Computed values

| crystal | space group | case | theory | volume [Å³ per atom] |
|---|---|---|---|---|
| Hf2Zr3N5 | C2/m | -2.4% biaxial strain in the (010) plane | PET-OMat-S (machine-learned potential) | 11.6 |
| Ag3NiAl4 | R3 | - | PBEsol | 15.1 |